Calculated properties

Q: What does HSE06 with independent particles give for orthorhombic LaBO3?
A: The Abbe number on HSE06's bands is 58.4, the electronic permittivity by independent particles on HSE06's bands is 3.29 and the absorption coefficient at 193 nm on HSE06's bands is 0 per μm.